We ran r2SCAN+rVV10 on polar orthorhombic (Pca21) HfO2 with Ce on 6.25% of the cation sites ((111) film at +3% biaxial strain, one quasi-random Hf30Ce2O64 cell) and found that its Born effective charge Z* of Ce (average) is 5.39 e, its Born effective charge Z* of Hf (average) is 5.23 e and its Born effective charge Z* of O (average) is -2.62 e.